Simulation summary

Formula  System  Theory  Remark  Result
HCOOH* → COOH* + H* on Cp-precovered Rh(111) (1.3 Cp/nm²)  in-plane cell area 1.57 nm²  harmonic transition-state theory on r²SCAN+rVV10//rev-vdW-DF2  the same calculation in rev-vdW-DF2 missed its lab check on clean surfaces' barriers; the slab's lower magnetic state isn't used  log10 of the forward rate constant in s⁻¹ (200 °C) 10.3; log10 of the forward rate constant in s⁻¹ (300 °C) 10.7; log10 of the forward rate constant in s⁻¹ (400 °C) 11.0; log10 of the backward rate constant in s⁻¹ (300 °C, per site at unit coverages) 2.9
Zn(C2H5)–acac bond cleavage in Zn(C2H5)(acac)*, leaving Zn(C2H5)* and acac*, on Pt(111)  acac: acetylacetonate  harmonic transition-state theory on optB88-vdW//rev-vdW-DF2  the same calculation in rev-vdW-DF2 missed its lab check on barriers; a bond is so stretched that an adsorbate may be little more than its pieces; a pose with a barely broken bond is lower  log10 of the forward rate constant in s⁻¹ (200 °C) 8.6; log10 of the forward rate constant in s⁻¹ (300 °C) 9.6; log10 of the forward rate constant in s⁻¹ (400 °C) 10.4
Mn in place of Ti paired with a vacancy of O at the head-to-tail 90° domain wall on (101) in tetragonal PbTiO3  charge 0, defect at (0.5, 0.5, 0.5) and (0.5, 0.5, 1) of the non-polar parent's cell, one defect per 89 Å² of wall  HSE06 on r²SCAN+rVV10 geometries  not checked against measurements  binding energy to the wall (positive if they attract) 0.095 eV; size of its energy difference between the two domains 0.875 eV
ZB gallium arsenide  beryllium–oxygen defect pair (Be(Ga)–O(As)), charge -1, spin 1/2, about Cs symmetry, nucleus: As with 4 Ga at 2.44 to 2.46 Å, 2.46 Å from the atom with the most spin, mean of 2 alike  PBEsol on HSE06 geometries  this charge is never the stable one  quadrupole coupling eQVzz/h of ⁷⁵As 25.0 MHz; net spin on the atom (in its Voronoi cell) 0.044 electrons